## FeNi2PdPt [#11]
r2SCAN results
3d orbital population per Fe atom (occupied states): 6.5
occupied Fe 3d band centre relative to E_F: -3.67 eV
3d orbital population per Ni atom (occupied states): 8.8
occupied Ni 3d band centre relative to E_F: -2.30 eV
4d orbital population per Pd atom (occupied states): 9.3
occupied Pd 4d band centre relative to E_F: -3.31 eV

## Ca2Pd2Bi [#71]
r2SCAN results
4d orbital population per Pd atom (occupied states): 9.6
occupied Pd 4d band centre relative to E_F: -2.83 eV
6s orbital population per Bi atom (occupied states): 1.8
occupied Bi 6s band centre relative to E_F: -11.29 eV
6p orbital population per Bi atom (occupied states): 4.2
occupied Bi 6p band centre relative to E_F: -2.82 eV

## antiperovskite Pr3InN
r2SCAN+rVV10 results
5d orbital population per Pr atom (occupied states): 1.9
occupied Pr 5d band centre relative to E_F: -1.84 eV
5s orbital population per In atom (occupied states): 1.2
occupied In 5s band centre relative to E_F: -5.33 eV
5p orbital population per In atom (occupied states): 2.4
occupied In 5p band centre relative to E_F: -1.32 eV

## Rb2FeTe2 [#72]
r2SCAN+rVV10 results
4p orbital population per Rb atom (occupied states): 6.0
DOS-weighted average of E − E_VBM over occupied Rb 4p states: -11.65 eV
3d orbital population per Fe atom (occupied states): 6.5
DOS-weighted average of E − E_VBM over occupied Fe 3d states: -2.89 eV
5s orbital population per Te atom (occupied states): 1.8
DOS-weighted average of E − E_VBM over occupied Te 5s states: -10.49 eV

## RbLi2TaSe4 [#40]
r2SCAN+rVV10 results
4p orbital population per Rb atom (occupied states): 6.0
DOS-weighted average of E − E_VBM over occupied Rb 4p states: -10.59 eV
5d orbital population per Ta atom (occupied states): 3.8
4p orbital population per Se atom (occupied states): 4.8
DOS-weighted average of E − E_VBM over occupied Se 4p states: -1.80 eV

## LaCr4Al8 [#139]
r2SCAN results
3p orbital population per Al atom (occupied states): 2.2
occupied Al 3p band centre relative to E_F: -3.60 eV

## SrPbU2O8 [#166]
r2SCAN results
5f orbital population per U atom (occupied states): 2.5
DOS-weighted average of E − E_VBM over occupied U 5f states: -1.86 eV
2p orbital population per O atom (occupied states): 4.6
DOS-weighted average of E − E_VBM over occupied O 2p states: -2.31 eV

## δ-BiB3O6
r2SCAN results
6s orbital population per Bi atom (occupied states): 1.9
DOS-weighted average of E − E_VBM over occupied Bi 6s states: -8.23 eV
6p orbital population per Bi atom (occupied states): 1.2
DOS-weighted average of E − E_VBM over occupied Bi 6p states: -3.78 eV
2p orbital population per B atom (occupied states): 1.1
DOS-weighted average of E − E_VBM over occupied B 2p states: -6.06 eV

## AgGa6Al5 [C2/m]
r2SCAN results
4d orbital population per Ag atom (occupied states): 9.7
occupied Ag 4d band centre relative to E_F: -5.60 eV
4s orbital population per Ga atom (occupied states): 1.2
occupied Ga 4s band centre relative to E_F: -6.03 eV
4p orbital population per Ga atom (occupied states): 2.1
occupied Ga 4p band centre relative to E_F: -4.02 eV

## TaCoSi [#11]
r2SCAN results
5d orbital population per Ta atom (occupied states): 4.2
occupied Ta 5d band centre relative to E_F: -3.16 eV
3d orbital population per Co atom (occupied states): 8.0
occupied Co 3d band centre relative to E_F: -2.16 eV
3p orbital population per Si atom (occupied states): 3.0
occupied Si 3p band centre relative to E_F: -4.35 eV

## Rb2UOCl5 [I4mm]
r2SCAN+U results
4p orbital population per Rb atom (occupied states): 6.0
DOS-weighted average of E − E_VBM over occupied Rb 4p states: -9.77 eV
6d orbital population per U atom (occupied states): 1.8
DOS-weighted average of E − E_VBM over occupied U 6d states: -3.16 eV
5f orbital population per U atom (occupied states): 2.7
DOS-weighted average of E − E_VBM over occupied U 5f states: -1.25 eV

## Rb2NaVF6 [#166]
r2SCAN+U results
4p orbital population per Rb atom (occupied states): 6.0
DOS-weighted average of E − E_VBM over occupied Rb 4p states: -9.96 eV
3d orbital population per V atom (occupied states): 2.9
DOS-weighted average of E − E_VBM over occupied V 3d states: -2.39 eV
2p orbital population per F atom (occupied states): 5.7
DOS-weighted average of E − E_VBM over occupied F 2p states: -4.51 eV

## La3Co4Si4 [#217]
r2SCAN results
5d orbital population per La atom (occupied states): 2.4
occupied La 5d band centre relative to E_F: -2.89 eV
4f orbital population per La atom (occupied states): 0.2
occupied La 4f band centre relative to E_F: -1.78 eV
3d orbital population per Co atom (occupied states): 7.9
occupied Co 3d band centre relative to E_F: -2.03 eV

## Mn6NiRh5 [#71]
r2SCAN results
3d orbital population per Mn atom (occupied states): 5.5
occupied Mn 3d band centre relative to E_F: -2.57 eV
3d orbital population per Ni atom (occupied states): 8.8
occupied Ni 3d band centre relative to E_F: -2.19 eV
4d orbital population per Rh atom (occupied states): 8.5
occupied Rh 4d band centre relative to E_F: -2.59 eV

## C14H17F2NO4 [#2]
r2SCAN+rVV10 results
2p orbital population per N atom (occupied states): 3.3
DOS-weighted average of E − E_VBM over occupied N 2p states: -5.97 eV
2p orbital population per F atom (occupied states): 5.3
DOS-weighted average of E − E_VBM over occupied F 2p states: -5.68 eV

## Co(H3PO4)2(H2PO4)2 [P-1]
r2SCAN+U+rVV10 results
2p orbital population per O atom (occupied states): 5.0
DOS-weighted average of E − E_VBM over occupied O 2p states: -4.10 eV

## CoPd2Pt6 [#187]
r2SCAN results
3d orbital population per Co atom (occupied states): 7.6
occupied Co 3d band centre relative to E_F: -3.05 eV
4d orbital population per Pd atom (occupied states): 9.3
occupied Pd 4d band centre relative to E_F: -2.60 eV
5d orbital population per Pt atom (occupied states): 8.9
occupied Pt 5d band centre relative to E_F: -3.40 eV

## La3Ag2Ga [#123]
r2SCAN results
4s orbital population per Ga atom (occupied states): 1.2
occupied Ga 4s band centre relative to E_F: -5.96 eV
4p orbital population per Ga atom (occupied states): 2.0
occupied Ga 4p band centre relative to E_F: -1.45 eV

## La3FeAl3Si2 [#189]
r2SCAN results
5d orbital population per La atom (occupied states): 2.3
occupied La 5d band centre relative to E_F: -2.30 eV
4f orbital population per La atom (occupied states): 0.2
occupied La 4f band centre relative to E_F: -1.53 eV
3d orbital population per Fe atom (occupied states): 6.7
occupied Fe 3d band centre relative to E_F: -2.30 eV

## Tl2CdCl2F2 [#139]
r2SCAN results
3p orbital population per Cl atom (occupied states): 5.5
DOS-weighted average of E − E_VBM over occupied Cl 3p states: -1.75 eV
2p orbital population per F atom (occupied states): 5.7
DOS-weighted average of E − E_VBM over occupied F 2p states: -3.02 eV

## Sr2NiIn2Sn4 [#139]
r2SCAN results
5s orbital population per Sn atom (occupied states): 1.6
occupied Sn 5s band centre relative to E_F: -7.16 eV
5p orbital population per Sn atom (occupied states): 2.8
occupied Sn 5p band centre relative to E_F: -2.75 eV

## Ni6ZnAl [#187]
r2SCAN results
3d orbital population per Ni atom (occupied states): 8.9
occupied Ni 3d band centre relative to E_F: -2.04 eV
3d orbital population per Zn atom (occupied states): 10
occupied Zn 3d band centre relative to E_F: -7.26 eV
3p orbital population per Al atom (occupied states): 2.6
occupied Al 3p band centre relative to E_F: -4.20 eV

## ScGa7N8 [#8]
r2SCAN results
2p orbital population per N atom (occupied states): 4.3
DOS-weighted average of E − E_VBM over occupied N 2p states: -2.36 eV

## Cs3Rb2TlBr6 [#12]
r2SCAN+rVV10 results
5p orbital population per Cs atom (occupied states): 6.0
DOS-weighted average of E − E_VBM over occupied Cs 5p states: -6.95 eV
4p orbital population per Rb atom (occupied states): 6.0
DOS-weighted average of E − E_VBM over occupied Rb 4p states: -9.32 eV
6s orbital population per Tl atom (occupied states): 2.0
DOS-weighted average of E − E_VBM over occupied Tl 6s states: -3.24 eV

## C14H16N4S2Si [#2]
r2SCAN+rVV10 results
2p orbital population per C atom (occupied states): 2.8
DOS-weighted average of E − E_VBM over occupied C 2p states: -5.72 eV
3p orbital population per S atom (occupied states): 4.4
DOS-weighted average of E − E_VBM over occupied S 3p states: -1.67 eV

## Ni5Pt2Zn2 [#2]
r2SCAN results
3d orbital population per Ni atom (occupied states): 8.9
occupied Ni 3d band centre relative to E_F: -1.92 eV
5d orbital population per Pt atom (occupied states): 9.1
occupied Pt 5d band centre relative to E_F: -3.85 eV
3d orbital population per Zn atom (occupied states): 10
occupied Zn 3d band centre relative to E_F: -7.51 eV

## C13H17BrO5S [#4]
r2SCAN+rVV10 results
3p orbital population per S atom (occupied states): 1.5
DOS-weighted average of E − E_VBM over occupied S 3p states: -6.87 eV
4p orbital population per Br atom (occupied states): 5.2
DOS-weighted average of E − E_VBM over occupied Br 4p states: -0.84 eV

## YNi2Ga [#51]
r2SCAN results
4d orbital population per Y atom (occupied states): 2.2
occupied Y 4d band centre relative to E_F: -2.61 eV
3d orbital population per Ni atom (occupied states): 8.9
occupied Ni 3d band centre relative to E_F: -1.97 eV
4s orbital population per Ga atom (occupied states): 1.2
occupied Ga 4s band centre relative to E_F: -6.89 eV

## NpO2(IO3)2 [#14]
r2SCAN+rVV10 results
6d orbital population per Np atom (occupied states): 1.6
DOS-weighted average of E − E_VBM over occupied Np 6d states: -3.99 eV
5f orbital population per Np atom (occupied states): 3.7
DOS-weighted average of E − E_VBM over occupied Np 5f states: -1.92 eV
5p orbital population per I atom (occupied states): 2.1
DOS-weighted average of E − E_VBM over occupied I 5p states: -5.75 eV

## Ca2Rh3ZnAs4 [P-4m2]
r2SCAN results
4d orbital population per Rh atom (occupied states): 8.5
occupied Rh 4d band centre relative to E_F: -2.72 eV
3d orbital population per Zn atom (occupied states): 10
occupied Zn 3d band centre relative to E_F: -7.80 eV
4s orbital population per As atom (occupied states): 1.7
occupied As 4s band centre relative to E_F: -11.77 eV

## Nb6IrSb [#200]
r2SCAN results
5p orbital population per Sb atom (occupied states): 3.3
occupied Sb 5p band centre relative to E_F: -4.65 eV

## Y5CuGa4 [#123]
r2SCAN results
4d orbital population per Y atom (occupied states): 2.1
occupied Y 4d band centre relative to E_F: -2.19 eV
3d orbital population per Cu atom (occupied states): 9.7
occupied Cu 3d band centre relative to E_F: -3.08 eV
4s orbital population per Ga atom (occupied states): 1.2
occupied Ga 4s band centre relative to E_F: -6.50 eV